Simulation summary

Calculations on Be on Ga's site next to S on O's site in beta-Ga2O3 in C2/m (charge -1, on the Ga site with 4 O at 1.84 to 1.87 Å and the O site with 3 Ga at 1.84 to 1.94 Å) with DFT-r2SCAN yield a Bader charge of O (mean over 3 atoms 2.1 Å from the defect's centre) of -1.41 e, a Bader charge of Ga (mean over 2 atoms 2.9 Å from the defect's centre) of 1.87 e, a Bader charge of Ga (mean over 2 atoms 3.0 Å from the defect's centre) of 1.91 e, a Bader charge of O (mean over 2 atoms 3.0 Å from the defect's centre) of -1.29 e, a Bader charge of Ga (mean over 2 atoms 3.7 Å from the defect's centre) of 1.91 e and a Bader charge of Ga (one atom 3.8 Å from the defect's centre) of 1.99 e.
Calculations on an O atom (in C5H7O2; bonded to C, and to Y of the surface) of reacted acetylacetone (enol) (split into C5H7O2 (on Y) and H (on O)) on fluorinated bixbyite Y2O3(111) at a bridging F coverage of 3.1 nm⁻² (coverage 0.52 per nm²) with r²SCAN on r²SCAN+rVV10 geometries (remark: other products may be lower) yield a Bader charge of O (ground state) of -1.27 e, a Bader charge of O (with the core hole, counting its charge) of -0.75 e and an adsorbate's gain of Bader electrons with the core hole (which overstates the charge transfer) of 0.15.
Calculations on a pair made of a Si dopant on a Hf site and an Y dopant on a Hf site (Si(Hf)–Y(Hf)) in monoclinic hafnium oxide (charge -1, atom: O with 1 Si at 1.64 Å, 1 Hf at 2.22 Å and 1 Y at 2.33 Å, 1.6 Å from the defect) with DFT-r2SCAN yield a Bader charge of O (ground state) of -1.50 e and a change in the Bader charge of O (from the perfect crystal) of -0.21 e.
Calculations on an O atom (bonded to H and C) of intact adsorbed HCOOH on clean (111) surface of platinum (coverage 0.94 per nm²) with r²SCAN on r²SCAN+rVV10 geometries yield a Bader charge of O (ground state) of -1.21 e, a Bader charge of O (with the core hole, counting its charge) of -0.77 e and an adsorbate's gain of Bader electrons with the core hole (which overstates the charge transfer) of 0.53.